| Crystal | Space group | Case | Theory | Sn IS vs. CaSnO3 or SnO2 [mm/s] | Nuclear quadrupole splitting of Sn [mm/s] | EFG Vzz (Sn) [×10²¹ V/m²] | ηQ(Sn) |
|---|---|---|---|---|---|---|---|
| triclinic iron hafnium tin oxide (Fe2HfSnO6) | P1 | 119Sn Mössbauer spectrum | DFT-r2SCAN | 0.18 | -0.32 | 3.51 | 0.75 |
| tetragonal Ti2Rh9Sn intermetallic | P4/mmm | 119Sn Mössbauer spectrum | DFT-r2SCAN | 1.50 | -0.25 | 2.98 | 0.00 |
| KSn2(AsO4)3 | R-3c | 119Sn Mössbauer spectrum | DFT-r2SCAN | -0.22 | 0.07 | -0.79 | 0.00 |
| La2Pd6Sn | P-3m1 | 119Sn Mössbauer spectrum | DFT-r2SCAN | 1.69 | 0.83 | -10.0 | 0.00 |
| tetragonal Ni14ZnSn intermetallic | P4/mmm | 119Sn Mössbauer spectrum | DFT-r2SCAN | 1.35 | -0.22 | 2.70 | 0.00 |
| monoclinic strontium calcium tin telluride (SrCa2SnTe4) | P2/m | 119Sn Mössbauer spectrum | r2SCAN+rVV10 | 3.84 | 0.07 | -0.79 | 0.20 |
| trigonal ordered NaSn0.5Ge0.5P | P3m1 | 119Sn Mössbauer spectrum | r2SCAN+rVV10 | 2.16 | 1.41 | -17.0 | 0.00 |
| orthorhombic Cu6Ga6Sn intermetallic | Immm | 119Sn Mössbauer spectrum | DFT-r2SCAN | 3.22 | 0.20 | -2.22 | 0.66 |
| monoclinic MnNi4Sn intermetallic | C2/m | 119Sn Mössbauer spectrum | DFT-r2SCAN | 1.37 | 0.48 | 4.98 | 0.98 |
| hexagonal Hf5CuSn3 intermetallic | P6_3/mcm | 119Sn Mössbauer spectrum | DFT-r2SCAN | 1.61 | -0.70 | 7.78 | 0.74 |
| tetragonal HfIr4Zn2Sn intermetallic | P4/mmm | 119Sn Mössbauer spectrum | DFT-r2SCAN | 1.06 | 0.19 | -2.30 | 0.00 |
| trigonal magnesium tin fluoride (Mg2SnF6) | P-31m | 119Sn Mössbauer spectrum | DFT-r2SCAN | 4.66 | 0.17 | -2.05 | 0.00 |